Compound  Symmetry  Functional  Result
GaLaPt  Pnma  r²SCAN  plasma frequency 2.98 eV; RMS Fermi velocity 3.79 ×10⁵ m/s; resistivity–mean free path product (ρλ) 23.4 ×10⁻¹⁶ Ω m²; ωp,min 2.69 eV; largest principal plasma frequency 3.23 eV; product of bulk resistivity and mean free path (ρ0λ) along the optimal axis 20.3 ×10⁻¹⁶ Ω m²
Ca3Ag4Al2  C2/m  r²SCAN  compression modulus 52 GPa